DFT results

formula & symmetry & case & method & remark & work function [eV] \\
\hline
(0 0 1)-oriented tetragonal intermetallic AuCu₃Al₂ surface & I4₁/amd & 11.5 Å thick layer & r2SCAN & - & 4.58 \\
MgLaCuGa2 & I-4m2 & (100) surface, 4.3 Å film & WC & - & 2.77 \\
(0 1 0)-oriented monoclinic intermetallic CeRuSn surface & C2/m & 9.5 Å thick layer & r2SCAN & - & 3.78 \\
intermetallic CrPt₅ & - & thin (010)-oriented layer, about 12 Å thick, with nickel in place of the outermost platinum & HSE06 & doubtful & 3.77 \\